First-principles data

Calculations on YCu₃S₃ (space group R-3) (element: Cu, temperature: 600, vacancies: 4) with PET-MAD corrected by r2SCAN, by classical dynamics (remark: from a line fitted to a curved Arrhenius plot) yield an activation energy of Cu's diffusion with 4% of its sites empty, in dynamics under a potential corrected by DFT of 0.54 eV.